Calculated properties

crystal, symmetry, system, functional, remark, result
indium gallium zinc oxide (ZnInGaO4), R3m, "substitutional As impurity at the Ga site, ordered supercell, charge state 0, 1E+20 defects/cc, isotropic average", HSE06 (partly with r2SCAN force constants) + T-matrix and Boltzmann transport, "the same calculation in r2SCAN missed its lab check; the real, disordered material conducts heat much less well", κ_lat(200 K) 26.6 W/(m K); κ_lat(400 K) 13.1 W/(m K); κ_lat(600 K) 8.87 W/(m K)
amorphous In-Ga-Zn oxide (In:Ga:Zn = 2:1:2), -, "Zn atom (neighbours O at 1.91, 1.92, 1.95 and 1.98 Å; nearest metal Zn at 2.81 Å; 2.4 Å from the defect) at interstitial H (charge +1; as a hydroxyl; nearest metals Zn at 2.4 Å, In at 2.5 Å, Ga at 2.5 Å, Ga at 2.5 Å and Zn at 2.6 Å)", LAK ΔSCF on r2SCAN geometries, "not checked against measurements; a learned potential made the glass; without the cell's charged background, about 0.2 eV higher per unit of positive charge", "E_B(Zn 2p) − ⟨E_B(Zn 2p, defect-free film)⟩ 0.01 eV"
amorphous Si3N4 with 4.3 NH2 and 4.3 NH per nm², -, "surface Si atom (bonded to 3 N, and to O of the adsorbate; 2.2 Å below the adsorbate-free surface's top heavy atom) beside reacted butanal (inserted into a surface Si-N bond), coverage 0.86 per nm²", HSE06 ΔSCF on r2SCAN+rVV10 geometries, "its lab check passed, but had no case like this; one small patch, and a learned potential made the glass; the surface is metastable, as it has a lower form; other products may be lower", binding energy E_b of the silicon 2p3/2 level with respect to the vacuum level of the surface without adsorbates (calibrated to one measured line) 105.25 eV; Si 2p3/2 chemical shift referenced to the substrate's own Si 2p3/2 line -0.02 eV
aluminum nitride (AlN), P63mc, "primary N recoil, wurtzite, PKA bonded to 4 Al, 192-atom supercell at 0 K, recoil direction [0.11 0.08 -0.19 -1], 10° from the direction to a bonded neighbor, impact parameter 0.3 Å with the Al atom 1.9 Å ahead, single trajectory at a PKA energy of 51.4 eV", PBEsol on r2SCAN geometries, not checked against measurements, stored energy of the relaxed damage 8.78 eV
"bare Si(100), with buckled dimers (p(2×2))", -, "Mo atom (in ClMoO2; bonded to 2 O and Cl, and to Si of the surface) of the adsorbed product of the step MoO2Cl2 → MoO2Cl* + Cl*, coverage 0.85 per nm²", r2SCAN+rVV10, the product may have lower forms, minimum bond distance r_min(Mo–O) 1.66 Å; longest Mo–O bond length 1.91 Å; Mo-Cl bond distance 2.29 Å; adsorbate–substrate bond distance d(Mo–Si) 2.50 Å; z − z(top heavy atom of the adsorbate-free surface) 1.6 Å
otherwise clean Si(001)-2×1 with one P atom substituted at the nearest equivalent top-layer site that is not bonded to the site, -, "reaction SiH2Cl* → SiH2* + Cl* (decomposition of an adsorbed fragment; the group's Cl moves to a surface Si atom that is three or more bonds from its site, and its Si atom bonds to a surface Si atom that is two bonds from its site) at the two atoms of one dimer (Si-SiH2Cl and Si-Cl), periodic surface cell, 2.36 nm²", r2SCAN+rVV10, "not checked against measurements; a state with two lone dangling bonds may have a lower, spin-polarized form; its electronic state is in doubt", E_rxn -0.73 eV
"W (110), bare", -, "reaction HfCp2Me2 → Hf(C5H5)2Me* + Me* (HfCp2Me2 = bis(cyclopentadienyl)dimethylhafnium) at a full inhibitor layer of (dimethylamino)trimethylsilane (bound by SiMe3(NMe2) → SiC5H14N* + ½ H2; 2.0 per nm²), simulation cell cross-section 1.48 nm²", optB88-vdW//r2SCAN+rVV10, "not checked against measurements; a product has no bond to the surface, and might desorb; the inhibitors move aside, over an unknown barrier", "reaction energy to the adsorbed products, relative to the separated reactants -0.03 eV"
germanium (Ge), Fd-3m, "B substituting for Ge at an extrinsic stacking fault (ESF) on (111), net charge 0, dopant plus its carrier, as at high doping levels", r2SCAN (VASP), -, QTAIM charge of B in the site adjacent to the fault plane -0.3 e; minimum B–Ge separation for the site nearest the fault plane 2.148 Å; distance of the B atom from its nominal position when occupying the site nearest the fault plane 0.00 Å; boron Bader net charge away from the fault (bulk-like site) -0.3 e; d_min(B–Ge) far from the fault 2.150 Å; B off-site displacement (far from the fault plane) 0.01 Å
the reaction SiF4* → SiF3* + F* on Mo/Si-terminated tetragonal MoSi2(110), -, -, rev-vdW-DF2, this method missed its lab check; DFT didn't follow the whole path, activation barrier relative to the adsorbed reactant 0.46 eV; saddle-point energy with respect to the gaseous reactant 0.18 eV
bare (111)-oriented iridium surface, -, "C atom (bonded to 3 H, and to Ir of the surface) of intact adsorbed CH3, areal coverage of 0.98 per square nanometer", PBEsol ΔSCF on r2SCAN+rVV10 geometries, -, carbon 1s electron binding energy below the Fermi level after calibration against a single experimental peak 282.65 eV
the reactant complex of the gas-phase ligand exchange TiCpCl3 + BH3 → TiHCpCl2 + BH2Cl, -, singlet, ωB97M-V//ωB97X-D3(BJ), not checked against measurements, "H(298 K) − ΣH(free reactants, 298 K) -26.2 kJ mol⁻¹"
gas-phase reaction SiBr2I2 → SiBr2 + I2, -, -, RPBE//PBE0-D3(BJ), the same calculation in ωB97M-V missed its lab check on main-group barriers, activation enthalpy at 298 K (one step) 248.1 kJ mol⁻¹
gaseous GaH2⁺, -, "singlet, cation of: gallium dihydride", ωB97X-D3(BJ), -, Hirshfeld charge on Ga 0.98 e; Hirshfeld (stockholder) charge of each H atom 0.01 e
aqueous [Pb(C2H3O2)(H2O)3]⁺ ion, -, "roughly square pyramidal, singlet, ligand bound by 2 carboxyl O; ligand, in any protonation state: acetate", B3LYP-D4/C-PCM with no outer waters, -, highest harmonic frequency 3831 1/cm
the reaction Sc(N(CH3)2)2* → Sc(CH3NCH2)(N(CH3)2)* + H* on Al/Sc-terminated Al3Sc(111), -, -, rev-vdW-DF2, -, "C–H distance in the transition state, breaking bond 1.78 Å; imaginary frequency of the transition state (magnitude, rigid slab) 566 1/cm; q_ads(TS), net Bader charge -0.41 e; ZPE correction to the forward barrier -0.18 eV"
the gas-phase dissociative electron attachment e⁻ + AlCl2(Me-amd) → AlCl(Me-amd)⁻ + Cl, -, "Me-amd: N,N'-dimethylacetamidinato", r2SCAN-D4//ωB97X-D3(BJ), not checked against measurements, thermodynamic threshold (T = 0 K) 4.57 eV
gas-phase dissociation ZnMeCl → ZnMe + Cl, -, -, B2GP-PLYP-D3(BJ)//ωB97X-D3(BJ), not checked against measurements, bond dissociation energy D_0 4.62 eV
amorphous SiO2 with a monoclinic HfO2(001) overlayer, -, Si atom (bonded to 3 O at 1.68 to 1.73 Å and 1 Hf at 3.00 Å; 1.4 Å from the defect's centre; 0.6 Å into the amorphous SiO2 from the interface) at an O vacancy (charge 0; 0.2 Å into the monoclinic HfO2 from the interface) in a stack, PBEsol ΔSCF on HSE06 geometries, atoms' shifts narrowly missed their lab check; one small model of the interface; the frozen core made Si's shifts 12% too large in test molecules, Si 2p chemical shift relative to the same atom in the absence of the defect -1.25 eV; initial-state Si 2p binding energy shift relative to the same atom in the defect-free structure -0.74 eV; final-state (screening) contribution to the Si 2p binding energy shift relative to the same atom in the defect-free structure -0.51 eV
the reaction CH2C(CH)O* → CH2CCH* + O* on Si-terminated NiSi2(111), -, -, harmonic transition-state theory on rev-vdW-DF2, this method missed its lab check on barriers, log10(k_f/s⁻¹) at 200 °C 1.9; log10(k_f/s⁻¹) at 300 °C 4.0; log10(k_f/s⁻¹) at 400 °C 5.5; log10 of the backward rate constant in site⁻¹ s⁻¹ at 300 °C and unit coverages 6.7
[Zn(C2H4NO2)(OH)(H2O)3] in aqueous solution, -, "octahedral, singlet, ligand bound by 1 amine N and 1 carboxyl O; ligand, in any protonation state: glycinate", B3LYP-D4/C-PCM with no outer waters, -, Zn–O(carboxyl) bond length 2.102 Å; distance from the Zn center to the coordinated amine nitrogen 2.145 Å; Zn–OH distance 1.956 Å; shortest Zn–OH2 bond length 2.242 Å; largest Zn–O_w bond distance 2.285 Å
InP (F-43m) with S on 1.56% of the P sites (3.1×10²⁰ cm⁻³), -, "periodic array of neutral dopants, at the undoped r2SCAN+rVV10 lattice, no spin-orbit coupling", TASK on r2SCAN geometries, the same calculation in HSE06 missed its lab check, theoretical shift in bandgap energy from the undoped to the doped crystal (host-like band edges) -0.051 eV
"In(EtCp) adsorbed on hydroxylated α-Al2O3(0001), with 15.3 bridging OH per nm²", -, "molecular adsorption, coverage 0.73 nm⁻²", r2SCAN+rVV10, -, slab deformation energy 0.03 eV; adsorbate strain energy (distortion/interaction analysis) 0.05 eV; adsorbate-surface interaction energy E_int at the adsorbed geometry -0.81 eV; dispersion component of the adsorption energy from the nonlocal correlation functional -0.44 eV
reaction Ni(PF3)4(g) + 1/2 Si2Cl6(g) + 3/2 H2(g) → NiSi(s) + 4 PF3(g) + 3 HCl(g), -, -, ωB97M(2) with measured sublimation enthalpies and rev-vdW-DF2's formation energy of the solid, the same calculation in ωB97M-V missed its lab check, ΔH_r at 298 K 4.82 eV
a-In–Ga–Zn–O with cation ratio In:Ga:Zn = 1:2:1, -, "O atom (bonded to 2 Ga and 1 Zn at 1.85 to 2.00 Å), pristine, quenched model 2", HSE06 on r2SCAN geometries, such values missed their lab check; a learned potential made the glass, oxygen-17 quadrupolar coupling C_Q 6.43 MHz